Simulation summary

amorphous gallium-zinc oxide (1:2 Ga:Zn), O atom (bonded to 2 Ga and 1 Zn; 2.75 Å from the defect) (the higher in coupling of 2 such) at an O vacancy (charge +2; the missing O was bonded to 1 Ga and 2 Zn; nearest metals Zn at 2.1 Å, Ga at 2.5 Å, Zn at 2.5 Å, Ga at 2.6 Å and Ga at 3.7 Å) / LAK on r²SCAN geometries (remark: such values missed their lab check; a learned potential made the glass) / quadrupole coupling C_Q of ¹⁷O 4.75 MHz
amorphous mixed oxide of indium, gallium and zinc in the atomic proportions 3:1:2, O atom (bonded to 2 Ga and 1 Zn; 3.19 Å from the defect) at an O vacancy (charge 0; the missing O was bonded to 2 In and 2 Zn; nearest metals Zn at 1.7 Å, In at 2.0 Å, Zn at 2.3 Å, In at 2.5 Å and In at 3.2 Å) / HSE06 on r²SCAN geometries (remark: such values missed their lab check; a learned potential made the glass; it may ionize in a larger cell) / quadrupole coupling C_Q of ¹⁷O 5.55 MHz
amorphous mixed oxide of indium, gallium and zinc in the atomic proportions 5:1:6, O atom (bonded to 3 In; to 4 In without the defect; 2.91 Å from the defect) at an O vacancy holding one H (charge -1; as H on metal; the missing O was bonded to 1 In, 1 Ga and 1 Zn; nearest metals Ga at 1.8 Å, Zn at 2.1 Å, In at 2.7 Å, In at 3.0 Å and Zn at 3.0 Å) / LAK on r²SCAN geometries (remark: such values missed their lab check; a learned potential made the glass; it may ionize in a larger cell; metals trap two of the electrons, and in HSE06 such forms are almost never as stable as charge +1; includes a lasting rearrangement of the glass) / quadrupole coupling C_Q of ¹⁷O 3.03 MHz
amorphous In-Ga oxide (In:Ga = 1:1), O atom (bonded to 3 In and 1 Ga at 2.03 to 2.29 Å), defect-free, quenched sample 1 / HSE06 on r²SCAN geometries (remark: such values missed their lab check; a learned potential made the glass) / quadrupole coupling C_Q of ¹⁷O -1.82 MHz
amorphous mixed oxide of indium, gallium and zinc in the atomic proportions 4:2:3, O atom (bonded to 1 In and 2 Zn at 1.86 to 2.02 Å), defect-free, quenched sample 4 / r2SCAN (remark: such values missed their lab check; a learned potential made the glass) / quadrupole coupling C_Q of ¹⁷O 5.04 MHz / field-gradient asymmetry η 0.41
low-density amorphous InGaZnO4 (4.75 g/cm³), O atom (bonded to 1 In, 1 Ga and 1 Zn at 1.87 to 2.20 Å), defect-free, quenched sample 7 / r2SCAN (remark: such values missed their lab check; a learned potential made the glass) / quadrupole coupling C_Q of ¹⁷O -2.90 MHz / field-gradient asymmetry η 0.78
amorphous mixed oxide of indium, gallium and zinc in the atomic proportions 1:2:1, O atom (bonded to 2 In and 2 Ga at 1.86 to 2.41 Å), defect-free, quenched sample 2 / r2SCAN (remark: such values missed their lab check; a learned potential made the glass) / quadrupole coupling C_Q of ¹⁷O -1.56 MHz / field-gradient asymmetry η 0.67
amorphous indium-gallium oxide (2:1 In:Ga), O atom (bonded to 2 In and 2 Ga at 1.90 to 2.46 Å), defect-free, quenched sample 2 / r²SCAN with semicore states (remark: such values missed their lab check; a learned potential made the glass) / quadrupole coupling C_Q of ¹⁷O -3.92 MHz
amorphous mixed oxide of indium, gallium and zinc in the atomic proportions 1:1:2, O atom (bonded to 4 Zn at 1.96 to 2.09 Å), defect-free, quenched sample 3 / HSE06 on r²SCAN geometries (remark: such values missed their lab check; a learned potential made the glass) / quadrupole coupling C_Q of ¹⁷O 4.70 MHz
amorphous mixed oxide of indium, gallium and zinc in the atomic proportions 1:4:1, O atom (bonded to 3 Ga; 3.30 Å from the defect) at an O vacancy (charge 0; the missing O was bonded to 1 In and 2 Ga; nearest metals Ga at 1.3 Å, Ga at 1.7 Å, In at 2.5 Å, Ga at 3.1 Å and Ga at 3.4 Å) / HSE06 on r²SCAN geometries (remark: such values missed their lab check; a learned potential made the glass) / quadrupole coupling C_Q of ¹⁷O 4.35 MHz
amorphous In-Ga-Zn oxide (In:Ga:Zn = 2:1:1), O atom (bonded to 2 In, 1 Ga and 1 Zn at 1.85 to 2.27 Å), defect-free, quenched sample 7 / HSE06 on r²SCAN geometries (remark: such values missed their lab check; a learned potential made the glass) / quadrupole coupling C_Q of ¹⁷O 1.18 MHz
amorphous mixed oxide of indium, gallium and zinc in the atomic proportions 1:3:6, O atom (bonded to 1 In, 1 Ga and 1 Zn at 1.80 to 2.02 Å), defect-free, quenched sample 3 / HSE06 on r²SCAN geometries (remark: such values missed their lab check; a learned potential made the glass) / quadrupole coupling C_Q of ¹⁷O 4.34 MHz
amorphous mixed oxide of indium, gallium and zinc in the atomic proportions 2:1:3, O atom (bonded to 2 In, 1 Ga and 1 Zn at 1.96 to 2.41 Å), defect-free, quenched sample 1 / LAK on r²SCAN geometries (remark: such values missed their lab check; a learned potential made the glass; the sign means little, as η is near 1) / quadrupole coupling C_Q of ¹⁷O 1.56 MHz
amorphous indium-zinc oxide (1:1 In:Zn), O atom (bonded to 3 In and 1 Zn; 2.63 Å from the defect) at an O vacancy (charge 0; the missing O was bonded to 4 In; nearest metals In at 1.9 Å, In at 2.1 Å, In at 2.2 Å, In at 2.4 Å and Zn at 3.5 Å) / LAK on r²SCAN geometries (remark: such values missed their lab check; a learned potential made the glass; it may ionize in a larger cell) / quadrupole coupling C_Q of ¹⁷O 2.41 MHz
amorphous mixed oxide of indium, gallium and zinc in the atomic proportions 1:3:2, O atom (bonded to 2 In and 1 Ga; 3.45 Å from the defect) at an O vacancy holding two H (charge +2; as one H on metal and a hydroxyl; the missing O was bonded to 2 In and 1 Ga; nearest metals Ga at 1.9 Å, In at 2.1 Å, In at 2.2 Å, Ga at 3.2 Å and Ga at 3.2 Å) / HSE06 on r²SCAN geometries (remark: such values missed their lab check; a learned potential made the glass) / quadrupole coupling C_Q of ¹⁷O 4.20 MHz
amorphous mixed oxide of indium, gallium and zinc in the atomic proportions 5:1:3, O atom (bonded to 1 In, 1 Ga and 2 Zn at 1.86 to 2.35 Å) (the lower in coupling of 2 such), defect-free, quenched sample 1 / r2SCAN (remark: such values missed their lab check; a learned potential made the glass) / quadrupole coupling C_Q of ¹⁷O -1.39 MHz / field-gradient asymmetry η 0.32
amorphous In2O3, O atom (bonded to 4 In; 3.51 Å from the defect) at interstitial H (charge -1; as a hydroxyl; nearest metals In at 2.7 Å, In at 2.9 Å, In at 2.9 Å, In at 3.0 Å and In at 3.2 Å) / r2SCAN (remark: such values missed their lab check; a learned potential made the glass; the structure isn't a minimum in HSE06; it may ionize in a larger cell; metals trap two of the electrons, and in HSE06 such forms are almost never as stable as charge +1; includes a lasting rearrangement of the glass) / quadrupole coupling C_Q of ¹⁷O 1.27 MHz / field-gradient asymmetry η 0.88
amorphous In-Ga-Zn oxide (In:Ga:Zn = 2:2:1), O atom (bonded to 1 In and 2 Ga at 1.87 to 2.14 Å), defect-free, quenched sample 3 / r2SCAN (remark: such values missed their lab check; a learned potential made the glass) / quadrupole coupling C_Q of ¹⁷O 5.22 MHz / field-gradient asymmetry η 0.40
amorphous In-Ga-Zn oxide (In:Ga:Zn = 4:1:1), O atom (bonded to 1 In and 2 Zn; 1.57 Å from the defect) at interstitial H (charge +1; as a hydroxyl; nearest metals Zn at 2.2 Å, Zn at 2.3 Å, In at 2.7 Å, In at 2.7 Å and In at 2.8 Å) / HSE06 on r²SCAN geometries (remark: such values missed their lab check; a learned potential made the glass; includes a lasting rearrangement of the glass) / quadrupole coupling C_Q of ¹⁷O -3.97 MHz
amorphous In-Ga-Zn oxide (In:Ga:Zn = 3:1:1), O atom (bonded to 4 In; 2.91 Å from the defect) at an O vacancy (charge 0; the missing O was bonded to 3 In and 1 Ga; nearest metals Ga at 1.6 Å, In at 1.8 Å, In at 2.4 Å, In at 2.7 Å and In at 3.4 Å) / r2SCAN (remark: such values missed their lab check; a learned potential made the glass) / quadrupole coupling C_Q of ¹⁷O 3.89 MHz / field-gradient asymmetry η 0.66
amorphous indium-zinc oxide (1:3 In:Zn), O atom (bonded to 1 In and 3 Zn; 3.38 Å from the defect) at an O vacancy (charge 0; the missing O was bonded to 3 In and 1 Zn; nearest metals In at 2.0 Å, In at 2.0 Å, In at 2.7 Å, Zn at 2.7 Å and Zn at 2.9 Å) / r2SCAN (remark: such values missed their lab check; a learned potential made the glass; it may ionize in a larger cell; the sign means little, as η is near 1) / quadrupole coupling C_Q of ¹⁷O -2.86 MHz / field-gradient asymmetry η 0.95